First-principles data

Within r2SCAN, CsSc4S6 (C2/m) is found to have a ΔH_f of -2.14 eV per atom.
Be2BPN4 (I-4) was studied in r2SCAN, where its ΔH_f equals -1.18 eV per atom.
Within r2SCAN, zinc-blende AlP (F-43m) is found to have a density ρ of 2.34 g/cm^3, a decomposition energy (negative if stable) of -589 meV/atom and an E_coh of 4.24 eV per atom. In experiments on it, the density is 2.4 g/cm³ (cubic, 300 K) and the cohesive energy is 186.85 kcal/mol (sphalerite, heat of atomization from formation and evaporation heats).
BaIr8Ga6Bi2 (P4/mmm) was studied in r2SCAN, where its ΔH_f equals -0.40 eV per atom.
a (331)-oriented NiGaSn surface (F-43m) (spin-restricted) was studied in r2SCAN, where its surface energy σ equals 1.07 J/m^2.
Ba16PbPt7O24 (Amm2) was studied in r2SCAN, where its ΔH_f equals -2.19 eV per atom.
Mg5PdCd4Si10P20 (I-4) was studied in r2SCAN, where its Young's modulus (Y) equals 102 GPa.
Within r2SCAN, YNi3Zn9 (C2/m) is found to have a shear modulus of 53 GPa and a Young's modulus (Y) of 137 GPa.
Within HSE06, Tm2Hf2O7 (Ama2) is found to have an average volume per atom of 12.6 Å^3/atom.
Within r2SCAN, TaNb2N3 (R32) is found to have a density ρ of 10.45 g/cm^3, an E_coh of 7.20 eV per atom and a density of states at the Fermi level of 0.041 per eV per atom.
CaMgW2O8 (P-4n2) was studied in r2SCAN+U ΔSCF, scaled to measurement, where its est. first 4f-to-5d transition energy of Ce(III) in absorption equals 3.78 eV.
Within r2SCAN, MoZn4In7Sn4P16 (P-4) is found to have a net magnetic moment μ of 0.00 Bohr magnetons per atom.
Within r2SCAN+U, Ba6Mg2CrTaMo2O18 (Immm) is found to have an average volume per atom of 13.2 Å^3/atom.
YSc2TlN (P4/mmm) was studied in r2SCAN, where its average volume per atom equals 19.2 Å^3/atom.
Within r2SCAN, MnFeAs2 (P21/m) (spin-restricted) is found to have a density ρ of 8.27 g/cm^3, an E_coh of 3.34 eV per atom and a density of states at the Fermi level of 1.188 per eV per atom.
Ta4Ru3Pd2 (I4/mmm) was studied in r2SCAN, where its net magnetic moment μ equals 0.00 Bohr magnetons per atom.
Within r2SCAN, FeCo3Ga2 (P4/mmm) is found to have a density ρ of 8.86 g/cm^3, a decomposition energy (negative if stable) of 25 meV/atom, an E_coh of 4.28 eV per atom and a density of states at the Fermi level of 0.33 per eV per atom.
AlF3 (P-1) was studied in r2SCAN, where its density ρ equals 3.17 g/cm^3, its decomposition energy (negative if stable) equals 33 meV/atom and its E_coh equals 5.39 eV per atom. Experimentally, AlF3 (R-3c) has a density of 3.197 g/cm³ (293 K) and a cohesive energy of 2067.5 kJ/mol (298 K, standard enthalpy of atomisation).
a (100)-oriented Ta7Nb2Te surface (P21/c) (slab: large) was studied in r2SCAN, where its meta-GGA (r2SCAN) adsorption energy for *H equals -0.59 eV, its meta-GGA (r2SCAN) adsorption energy for *Cl equals -1.05 eV and its hydrogen adsorption energy minus chlorine adsorption energy with the r2SCAN meta-GGA functional equals 0.45 eV.
MoAlGe (Cmcm) was studied in r2SCAN, where its density ρ equals 7.17 g/cm^3, its decomposition energy (negative if stable) equals 136 meV/atom, its E_coh equals 4.49 eV per atom and its density of states at the Fermi level equals 0.65 per eV per atom.
KPb7Mo8O32 (P-4) was studied in HSE06, where its density ρ equals 6.37 g/cm^3 and its decomposition energy (negative if stable) equals 29 meV/atom.
Within r2SCAN, a (201)-oriented MgHfAs2 surface (Pnnm) is found to have a surface energy σ of 0.99 J/m^2.
Within r2SCAN, a (111)-oriented Ba2Sc2O5 surface (Cmmm) is found to have a surface energy σ of 0.92 J/m^2.
Within the RPA on the rivals' mixture (on r2SCAN's orbitals), InAlF6 (Fm-3m) is found to have an energy above the mixture of competing phases (RPA) of 8 meV/atom.